{"compound": "InGa3Se3S", "space_group": "P3m1, No. 156", "system": "under uniaxial strain of +1% in the [0001] direction", "method": "r2SCAN+rVV10", "hole conductivity effective mass (directional harmonic mean) [m_0]": 0.351}